CaAg₂Se₄ [#88], at 1 gigapascals by DFT (LDA) => calculated energy band gap 0.00 eV
RuCo₂Ni [#8], at 16 gigapascals by DFT-PBEsol => longest Ru–X distance (X = first-shell neighbor) 2.497 Å, ΔV/V0 -5.659 %